With LDA, we obtain for ordered PbTi₀.₅Hf₀.₅O₃ (P4/mmm) an energy of formation of -2.8 eV per atom.